First-principles data

At the r²SCAN+rVV10 level, Zn<sub>3</sub>Te<sub>2</sub>Se (space group Cc, No. 9) shows a magnetization M of 0.00 μ_B/atom.
At the DFT-r2SCAN level, InGeTe (space group R-3m, No. 166) shows a theoretical band gap of 0.00 eV.
At the DFT-r2SCAN level, Na<sub>5</sub>AgO<sub>4</sub> (space group C2/m, No. 12) (metal: Na) shows a reduction potential vs. Na of 1.60 V, a theoretical Na capacity of the first reduction plateau of 187 mAh/g, a V<sub>ox</sub> vs. Na of 1.73 V and a first-step Na extraction capacity of 93 mAh/g.
At the DFT-r2SCAN level, Er<sub>2</sub>Fe<sub>2</sub>Ge<sub>2</sub>C (space group C2/m, No. 12) (remark: 4f moments left out) shows a maximum local magnetic moment of 2.04 μB, a μ_0M_s of 0.00 T, an absolute value of the spin polarization at E<sub>F</sub> of 0.00 % and an E(lowest non-FM order) − E(FM) of -157 meV per magnetic atom.